Simulation summary

Compound & Symmetry & Case & Theory & Remark & Result \\
\hline
Ge–O bond-breaking reaction in aqueous OH⁻ etching of SiGe oxide, modeled by the Ge(OH)$_{2}$F-OSiH$_{3}$ cluster & - & 3 extra explicit H2O, [etchant] = 1 M, associative pathway & ωB97M-V/SMD//B3LYP-D4 & this method missed its lab check; in ωB97M-V/SMD it lies below a neighboring minimum, so is no barrier from that side & Gibbs energy of the third transition state relative to the separated reactants (2 H transfers, 25 °C) -1.6 kJ/mol \\
oxygen interstitial close to the amorphous HfO$_{2}$/amorphous InGaZnO$_{4}$ interface & - & 1.1 Å inside amorphous InGaZnO$_{4}$ from interface 1, 1×Hf + 1×O + 1×Zn bonding in charge state +2, 2×In + 1×Zn in charge state -2 & HISS & one site in one model; a metastable level in HSE06; includes a wider rearrangement of the stack; the defect moves or rebonds away from this site; the same calculation in HSE06 missed its lab check & transition level above valence band of amorphous InGaZnO4 (+1/0) 1.64 eV \\
*CH$_{3}$CH(CH$_{3}$)OH → *CH$_{3}$C(CH$_{3}$)OH + *H on Ir(111) predosed with chlorine to 7.8 atoms nm⁻² & - & supercell area of 1.03 nm² & harmonic transition-state theory on rev-vdW-DF2 & this method missed its lab check on clean surfaces' barriers; the barrier may be too high, as the path starts above the reactants' lowest state; the search may have missed a lower arrangement of the layer; the barrier may be too low, as DFT didn't follow the whole path; any barrier to entering the layer is left out; may be too fast, as any rise to the separated fragments isn't counted & log10 of the reaction probability per collision from the gas (300 °C, if the layer doesn't block it) -5.7 \\
the reaction CH3CH2OH* → CH3CHOH* + H* on Ru(0001) precovered with 1.9 chd per nm² & - & 1.59 nm² cell, chd: 1,3-cyclohexadiene & RPBE//rev-vdW-DF2 & the clean surface's cell may differ in width & energy of the transition state less that on the clean surface, both relative to the gas 0.39 eV \\
amorphous Ga-Zn oxide (Ga:Zn = 5:1) & - & O atom (neighbours Ga at 1.87 Å (which has 4 O), Ga at 1.87 Å (4 O), Ga at 1.92 Å (4 O)), defect-free, quenched sample 8, 1 eV broadening, energy scale calibrated to ZnO's measured peak & LAK with a full core hole on r²SCAN geometries & not checked against measurements; a learned potential made the glass & peak cross-section of the O K-edge absorption (the only peak) 1.80 Mb \\
Ta$_{5}$N$_{6}$ & P6$_{3}$/mcm, hexagonal & interstitial W diffusion & optB86b-vdW on r²SCAN geometries & not checked against measurements; a lower path may be missing; may be a little too low, as the path may rely on the cell's periodic images & migration barrier (within the (001) plane) 4.04 eV; upper bound on the migration barrier (in all three dimensions) 6.13 eV; solution energy at the highest saddle (against bulk W) 7.28 eV \\
amorphous multicomponent oxide with In, Ga and Zn cations in a mole ratio of 2:3:1 & - & H atom (neighbours Zn at 1.69 Å (which has 3 O), Ga at 1.76 Å (4 O); nearest O at 2.56 and 2.65 Å) at an O vacancy holding one H (charge 0; as H on metal; the missing O was bonded to 1 In, 1 Ga and 1 Zn; nearest metals Ga at 1.9 Å, Zn at 2.0 Å, In at 2.1 Å, In at 3.2 Å and In at 3.2 Å) & HSE06 on r²SCAN geometries & a learned potential made the glass; it may ionize in a larger cell; this form is never the stable one in HSE06 & net s spin on the atom (in its PAW sphere) 0.014 electrons \\
gas-phase dissociative ionization e⁻ + SbCl2(NEtMe) → SbCl2 + NEtMe⁺ (rearranged) + 2 e⁻ & - & - & PBE0-D3(BJ)//ωB97X-D3(BJ) & not checked against measurements & thermochemical threshold energy at 0 K 7.56 eV \\
SiH$_{3}$SiH$_{2}$ adsorbed on the (010) surface of NiSi with mixed Ni/Si termination (lattice parameters b < a < c) & - & - & rev-vdW-DF2 & - & shortest bond from adsorbate H to surface Si 1.66 Å \\
Ni$_{3}$Si & Pm$\bar{3}$m, cubic & Y diffusing by the vacancy mechanism, occupying the Ni lattice site, associated with a missing Ni atom & PBEsol on r²SCAN geometries & not checked against measurements & solute-vacancy binding energy (positive if they attract) 1.44 eV \\
Al(N(CH3)2)(acac) adsorbed on Al/Cu-terminated θ-CuAl2(101) & - & acac: acetylacetonate & rev-vdW-DF2 & - & shortest bond from adsorbate Al to surface Cu 2.37 Å; shortest bond from adsorbate Al to surface Al 2.81 Å; shortest bond from adsorbate C to surface Al 2.10 Å; shortest bond from adsorbate O to surface Al 1.91 Å; shortest bond from adsorbate N to surface Al 2.02 Å; longest C-C bond length within the adsorbate 1.53 Å \\
Sb$_{2}$Te$_{3}$ & - & primary knock-on tellurium atom, tetradymite structure, 3 bonded Sb neighbours, 140-atom simulation cell, 0 K, lattice from r2SCAN+rVV10, PKA velocity along [-0.48 1 -0.52 -0.01], misaligned 46° from the nearest bond direction, straight-line closest approach 0.2 Å to the Te atom 4.3 Å downstream & r²SCAN molecular dynamics & not checked against measurements; from the kinematics of one head-on collision with a free atom & minimum H ion energy to give the threshold recoil (for any lasting damage) 440 eV; minimum He ion energy to give the threshold recoil (for any lasting damage) 116 eV; minimum B ion energy to give the threshold recoil (for any lasting damage) 47.6 eV; minimum F ion energy to give the threshold recoil (for any lasting damage) 30.4 eV; minimum Ar ion energy to give the threshold recoil (for any lasting damage) 18.9 eV; minimum As ion energy to give the threshold recoil (for any lasting damage) 14.7 eV \\
Sn segregated to the coincidence interface between Ru(0001) and Si-terminated 3C-SiC(111) & - & solute on the most compressed Ru site, one per 0.76 nm², 4:3 cell match, 30° rotation, SiC strain 1.4% and 1.4% & r2SCAN meta-GGA & not checked against measurements; an idealized interface, with no sites tried inside the SiC & segregation energy from a substitutional site in bulk Ru (negative if bound) 0.40 eV \\
amorphous multicomponent oxide with In, Ga and Zn cations in a mole ratio of 2:1:3 & - & O atom (bonded to 1 In and 3 Zn; to 1 In and 2 Zn without the defect; 2.96 Å from the defect) at interstitial H (charge -1; as a hydroxyl; nearest metals Zn at 2.3 Å, Zn at 2.3 Å, Zn at 2.5 Å, Zn at 2.6 Å and Zn at 2.8 Å) & HSE06 on r²SCAN geometries & such values missed their lab check; a learned potential made the glass; metals trap two of the electrons, and in HSE06 such forms are almost never as stable as charge +1; includes a lasting rearrangement of the glass & quadrupole coupling C_Q of ¹⁷O 2.52 MHz \\
amorphous multicomponent oxide with In, Ga and Zn cations in a mole ratio of 1:2:1 & - & O atom (bonded to 2 Ga and 2 Zn; 2.72 Å from the defect) at an O vacancy holding one H (charge -1; as H on metal; the missing O was bonded to 2 Ga and 1 Zn; nearest metals Ga at 1.4 Å, Ga at 2.1 Å, Zn at 2.6 Å, Ga at 2.9 Å and Ga at 3.1 Å) & HSE06 on r²SCAN geometries & such values missed their lab check; a learned potential made the glass; it may ionize in a larger cell; metals trap two of the electrons, and in HSE06 such forms are almost never as stable as charge +1 & quadrupole coupling C_Q of ¹⁷O 2.08 MHz \\
Si(110), with one H on each top Si atom & - & etch step (*Si)(*SiH)2Si• + SF6(g) → (*Si)(*SiH)2SiF + SF5(g) (the dangling bond taking F from SF6), 1.25 nm² cell & transition-state theory on RPBE//r²SCAN+rVV10 & r2SCAN+rVV10 missed its lab check on barriers; semilocal DFT tends to lower or remove radicals' barriers & log10 of the rate of crossing the barrier in s⁻¹ (from the gas at 1 Torr, per free site, 25 °C) -0.5; log10 of the rate of crossing the barrier in s⁻¹ (from the gas at 1 Torr, per free site, 250 °C) 1.3; log10 of the rate of crossing the barrier in s⁻¹ (from the gas at 1 Torr, per free site, 600 °C) 2.5 \\
hydroxylated m-HfO$_{2}$($\bar{1}$11) with terminal and bridging OH coverages of 2.3 and 2.3 nm⁻² & - & C atom (bonded to 3 H and Si; C-Si 1.85 Å) of intact adsorbed SiMe2Cl2, 0.76 nm⁻² coverage & r²SCAN ΔSCF on r²SCAN+rVV10 geometries & its lab check passed, but had no case like this; partly dissociated, with a bond stretched by over 18%; at best metastable, as a reacted form is lower & core-level C 1s binding energy (from the vacuum level of the adsorbate-free surface, calibrated to one measured line) 289.29 eV \\
amorphous multicomponent oxide with In, Ga and Zn cations in a mole ratio of 1:3:6 & - & H atom (neighbours In at 1.82 Å (which has 5 O), Zn at 1.90 Å (4 O); nearest O at 2.47 and 2.59 Å) at interstitial H (charge -1; as H on metal; nearest metals In at 1.8 Å, Zn at 1.9 Å, Zn at 2.5 Å, Zn at 3.0 Å and Zn at 3.0 Å) & LAK on r²SCAN geometries & such values missed their lab check, which had only other elements; a learned potential made the glass; usually not the lowest form at this charge & quadrupole coupling C_Q of ²H 0.054 MHz; field-gradient asymmetry η 0.13 \\
bare NiAl(110) surface & - & surface Al atom (bonded to 6 Ni and 4 Al, and to O of the adsorbate; 0.1 Å above the adsorbate-free surface's top heavy atom) beside intact adsorbed phenol, 1.08 nm⁻² coverage & r²SCAN+rVV10 & - & shortest bond length Al-Ni 2.48 Å; longest bond length Al-Ni 2.64 Å; shortest bond length Al-Al 2.85 Å; longest bond length Al-Al 3.01 Å; bond length Al-O (to the adsorbate) 2.19 Å \\
amorphous In-Ga-Zn oxide (In:Ga:Zn = 1:3:2) & - & 96 O atoms, defect-free, quenched sample 6 & LAK on r²SCAN geometries & such values missed their lab check; a learned potential made the glass & mean size of the quadrupole coupling C_Q of ¹⁷O (over all) 3.88 MHz; mean size of the quadrupole coupling C_Q of ¹⁷O (over the 59 bonded to 3 metals) 4.58 MHz; mean size of the quadrupole coupling C_Q of ¹⁷O (over the 37 bonded to 4 metals) 2.76 MHz \\
hydroxylated wurtzite ZnO(0001) (5.6 bridging OH nm⁻²) & - & reaction O-SnMe(NMe2)2* + H2O → O-SnMe(NMe2)(OH)* + HNMe2 (co-reactant's ligand exchange; following O-H* + SnMe(NMe2)3 → O-SnMe(NMe2)2* + HNMe2; the grafted Sn is bonded to one O and one OH of the surface), 1.08 nm² supercell & RPBE//r²SCAN+rVV10 & not checked against measurements; the polar slab has an unscreened field; the reference surface relaxed to a lower form; the surface rearranged as it relaxed & adsorption energy before reaction (negative if bound) -0.66 eV; reaction energy (from the separated reactants to the separated products) -1.06 eV; reaction energy (from the separated reactants to the adsorbed products, before desorption) -0.83 eV; desorption energy of the gaseous product -0.23 eV \\
gaseous Hthd & - & name: 2,2,6,6-tetramethyl-3,5-heptanedione (enol) & binary-encounter-Bethe (BEB) theory on G0W0 levels//ωB97X-D3(BJ) & not checked against measurements & electron-impact ionization rate coefficient (Maxwellian electrons, kT = 2 eV) 5.9e-16 m³/s; electron-impact ionization rate coefficient (Maxwellian electrons, kT = 3 eV) 5.2e-15 m³/s; electron-impact ionization rate coefficient (Maxwellian electrons, kT = 5 eV) 3.7e-14 m³/s; electron-impact ionization rate coefficient (Maxwellian electrons, kT = 10 eV) 2.1e-13 m³/s \\
ferroelectric orthorhombic (Pca2_1) Hf$_{0.5}$Zr$_{0.5}$O$_{2}$(111) sandwiched between short-circuited Ir(111) electrodes & - & 6 cation planes thick, ordered alloy, fcc Ir strained to fit the film, abrupt single-domain model, polarization counted from cubic fluorite, with 1/2 O added and 1/2 H added for each outermost cation at its top interface, polarized away from the top interface & RPBE on r²SCAN+rVV10 geometries & not checked against measurements; includes any change in the interface's reconstruction & energy change from the stoichiometric interface (relative to O2 and H2 at 0 K, uncorrected) -1.80 eV per OH added \\
short-circuited Pt(110)/ZrO$_{2}$(001)/Pt(110) capacitor with a monoclinic (P21/c) film & - & 8 cation planes thick, polar-phase lattice imposed, twofold axis a aligned with the polar phase's long axis, fcc platinum strained to the film, atomically sharp single-domain model & r²SCAN+rVV10 & not checked against measurements & lower principal strain of the electrode to fit the film (positive if tensile) -5.3 %; higher principal strain of the electrode to fit the film (positive if tensile) -3.6 % \\
missing sulfur atom with 2 added hydrogen atoms near the monolayer-MoS$_{2}$/amorphous-HfO$_{2}$ interface & - & 1.5 Å from interface 1, on the MoS$_{2}$ monolayer side & HSE06+D3(BJ) & one site in one model; one charge is only metastable; its depth differs with its charge; this method missed its lab check & transition level above valence band of monolayer MoS2 (0/-1) 2.42 eV; transition level above valence band of monolayer MoS2 (-1/-2) 2.62 eV \\
Ga-Zn-O in the amorphous phase (Ga:Zn at. ratio 2:1) & - & Zn atom (bonded to 4 O; 3.37 Å from the defect) at an O vacancy (charge +2; the missing O was bonded to 3 Ga; nearest metals Ga at 2.5 Å, Ga at 3.3 Å, Zn at 3.3 Å, Zn at 3.4 Å and Ga at 3.5 Å) & r2SCAN meta-GGA & not checked against measurements; a learned potential made the glass; includes a lasting rearrangement of the glass; without the cell's charged background, about 0.2 eV higher per unit of positive charge; with the core hole its sign may differ & initial-state Zn 1s binding-energy shift (relative to its element's mean in the defect-free film) -0.27 eV; initial-state Zn 1s binding-energy shift (relative to the same atom without the defect) -0.05 eV \\
monoclinic ZrO2 & P21/c & Si on Zr's site next to Ti on Zr's site, charge +1, spin 1/2, about C1 symmetry, nucleus: O with 3 Zr at 2.12 to 2.24 Å and 1 O at 2.14 Å, with the most spin & DD-PBE0 on HSE06 geometries & a lower, rearranged state exists & isotropic ¹⁷O hyperfine coupling a -75.4 MHz; axial ¹⁷O hyperfine coupling b (A∥ = a + 2b) -87.8 MHz; quadrupole coupling eQVzz/h of ¹⁷O -8.08 MHz; net spin on the atom (in its Voronoi cell) 0.548 electrons \\
amorphous LaAlO3 & - & reaction Al-O + H2O → Al-OH + H-O of one molecule with one Al-O bond, at one 1.71 Å bond picked for a low transition state, with the attacked Al bonded to 4 O, and the leaving O to 1 Al and 2 La at angles of 128° and 130° to the bond, in the product & r²SCAN+rVV10 & a learned potential made the glass; other bonds change too; the attacked bond doesn't fully break & distance from the attacked Al to the leaving O 1.82 Å; distance from the attacked Al to the molecule's O 1.86 Å; distance from the molecule's O to the transferred H 3.31 Å; distance from the leaving O to the transferred H 0.99 Å \\
BAs & F-43m & in shear on (110) along [001], other stresses relaxed & r2SCAN meta-GGA & this method missed its lab check & ideal shear strength (first peak of the true stress) 30.0 GPa; ratio of the ideal strength to the shear modulus 0.191 \\
a single Pt adatom on monolayer 1T-HfS2 & - & - & r²SCAN+rVV10 & - & distance to the nearest S atom (at the easiest hop's saddle) 2.22 Å; height above the clean surface's outermost atom (at the easiest hop's saddle) 0.29 Å; Bader charge (at the easiest hop's saddle) -0.25 e; magnitude of its Hirshfeld spin moment (at the easiest hop's saddle) 0.00 μB \\
Ruddlesden-Popper phase Ca$_{4}$Hf$_{3}$O$_{10}$ & - & film orientation: (001), biaxial strain: +2%, SG: P21/c, axes: ideal RP cell, a ≤ b, T: 0 K, single domain, constant strain & r²SCAN+rVV10 with PBEsol's Born charges and ε∞ & not checked against measurements; the Ruddlesden-Popper cell can't hold tilts that may lower it & mean static permittivity 24.9; static permittivity normal to the film 19.2; static permittivity along a 27.8; static permittivity along b 27.8; static permittivity along c 19.2 \\
homogeneous gas reaction Si(CH$_{3}$)$_{4}$ + SiF$_{2}$ → CH$_{3}$Si(CH$_{3}$)$_{2}$SiF$_{2}$CH$_{3}$ (bond insertion) & - & - & PBE0-D3(BJ)//ωB97X-D3(BJ) & the same calculation in ωB97M-V missed its lab check on activation energies & activation enthalpy at 298 K (from separated reactants, singlet path) 112.8 kJ/mol \\